crystal, system, method, remark, result
clean NiSi(010) surface (indexed in Pnma with b as the shortest axis), "N atom (bonded to 2 Si and 2 Ni of the surface) of adsorbed atomic N, coverage 0.89 per nm²", r2SCAN on r2SCAN+rVV10 geometries, "the thin slab distorts; the surface is metastable, as it has a lower form", "Bader charge of N (ground state) -1.92 e; Bader charge of N (with the core hole, counting its charge) -1.60 e; adsorbate's gain of Bader electrons with the core hole (which overstates the charge transfer) 0.68"
"hydroxylated α-cristobalite SiO2(101) (single silanols, 4.9 OH/nm²)", "surface O atom (bonded to Si, and to Hf of the adsorbate; 0.4 Å below the adsorbate-free surface's top heavy atom) beside the adsorbed product of the step O-Hf(C5H5)(NMe2)2* + NH3 → O-Hf(C5H5)(NH2)(NMe2)* + HNMe2 (earlier: HfCp(NMe2)3 binds at O-H and loses NMe2 as HNMe2), coverage 0.61 per nm²", r2SCAN+rVV10, the product may have lower forms, bond length O-Si 1.60 Å; bond length O-Hf (to the adsorbate) 1.95 Å
the gas-phase reaction SiH3OCH(CH2N(CH3)2)(CH3) → CH3N(CH3)CH2C(CH3)O + SiH4, -, rev-vdW-DF2//PBE0-D3(BJ), not checked against measurements, reaction enthalpy at 298 K 133.2 kJ/mol
amorphous TiO2 with 4.1 OH per nm², "reaction O-[C3H9Si]* + Hf(NMe2)4 → O-Hf(NMe2)3* + [C3H9Si]NMe2 (Hf(NMe2)4 = tetrakis(dimethylamido)hafnium) at a full inhibitor layer of (dimethylamino)trimethylsilane (bound by SiMe3(NMe2) + H* → SiC3H9* + C2H7N; 3.4 per nm²), less one molecule per cell,, 1.46 nm² cell", optB88-vdW//r2SCAN+rVV10, not checked against measurements; an unconfirmed saddle; one patch of a glass that a learned potential made, transition-state energy (relative to the separated reactants) 0.82 eV; activation barrier (from the adsorbed state) 1.98 eV
"thermal ALD of WSi2 on Si-terminated tetragonal WSi2(112) from W(CO)6, then Si3H8", "doses: 10 Pa for 2 s then 100 Pa for 10 s, with 5 s purges", a mean-field microkinetic model on optB88-vdW//rev-vdW-DF2 (worse than guessing on published processes), "this model missed its lab check; growth from the precursor alone may be false; the model has no sink for the precursor's carbon, so any that stays limits growth; saturation is unsure, as dense layers rebuild the surface; unlimited, CVD-like growth from an endless supply of gas, with solid SiC favoured", net Si growth per cycle (300 °C) 7.2 atoms/nm²; net W growth per cycle (300 °C) 3.6 atoms/nm²
reactant complex of the gas-phase reaction Ru(C2H5)Cp(CO) + Si(OH)2(OSiH3)2 → RuH(OSi(OH)(OSiH3)2)(C2H5)Cp(CO), singlet; second reactant: a molecular model of a geminal silanol; surface modeled: silica, ωB97X-D3(BJ), -, H-O distance (bond that the reaction breaks) 0.98 Å; H-O Mayer bond order (bond that the reaction breaks) 0.86; Ru-H distance (bond that the reaction forms) 2.53 Å; Ru-H Mayer bond order (bond that the reaction forms) 0.04; Ru-O distance (bond that the reaction forms) 3.49 Å; Ru-O Mayer bond order (bond that the reaction forms) 0.00
C-decorated Σ5 (310)[001] symmetric tilt grain boundary in bcc Mo, "interstitial, 1.27 solute atoms per nm²", r2SCAN + Landauer transport, this method missed its lab check on pure metals' clean boundaries; may not be converged, specific resistance added to the clean boundary's 0.096 fΩ m²; specific resistance 0.762 fΩ m²; mean electron reflection probability 48.3 %; Landauer conductance per area 0.6338 ×10¹⁵ S/m²
bare amorphous InGaZnO4, "surface Zn atom (bonded to 3 O, and to N of the adsorbate; 1.5 Å below the adsorbate-free surface's top heavy atom) beside intact adsorbed ZrCp(NMe2)3, coverage 0.86 per nm²", HSE06 ΔSCF on r2SCAN+rVV10 geometries, "its lab check passed, but had no case like this; one small patch, and a learned potential made the glass; at best metastable, as a reacted form is lower", core-level Zn 2p3/2 binding-energy shift (relative to the substrate's own line) -0.04 eV
splitting of the silicon–hydrogen bond of Si(SiH3)3–H (a cluster mimicking silicon) by NH3 dissolved in water, "3 further explicit waters, etchant at 1 mol/L, direct path with no adduct", DLPNO-CCSD(T)/CBS//B3LYP-D4 plus ωB97M-V/SMD solvation, "this method missed its lab check; in ωB97M-V/SMD it lies below a neighboring minimum, so is no barrier from that side", "Gibbs energy of the second transition state relative to the separated reactants (H transfer, 25 °C) 166.1 kJ/mol"
"P42/nmc-phase HfO2 whose cation sites are 3.12% Ba and whose O sites are 1.56% vacant, the vacancies compensating the dopant", "clamped to the polar phase's (001) plane at -1% biaxial strain, in its own lowest orientation, one quasi-random Hf31BaO63 cell", DFT (PBEsol), "the same calculation in r2SCAN+rVV10 missed its lab check; the tetragonal cell is distorted, and is tetragonal only on average", "mean static permittivity (at fixed strain) 34.1; static permittivity normal to the film (at fixed strain, with its fourfold axis in the film's plane) 33.5; lowest principal static permittivity (at fixed strain) 26.6; middle principal static permittivity (at fixed strain) 30.9; highest principal static permittivity (at fixed strain) 44.9"
tetragonal (P42/nmc) Hf0.5Zr0.5O2 with Te on 3.12% of the cation sites, "stress-free, one quasi-random Zr16Hf15TeO64 cell", r2SCAN+rVV10, this method missed its lab check; functionals disagree widely, mean static permittivity (at fixed strain) 62.1; lowest principal static permittivity (at fixed strain) 18.5; middle principal static permittivity (at fixed strain) 80.8; highest principal static permittivity (at fixed strain) 87.0
conversion of surface-bound Al(CH3)3 and RuF5 into surface-bound Al(CH3)3F and RuF4 on Ru(0001), -, harmonic transition-state theory on rev-vdW-DF2, "this method missed its lab check on barriers; a bond is so stretched that an adsorbate may be little more than its pieces; a pose with a barely broken bond is lower; a lower path, on which other bonds change too, may exist; no saddle, as the path falls straight to the products; further bonds break past the saddle", "log10 of the backward rate constant in s⁻¹ (300 °C, per site at unit coverages) -5.7"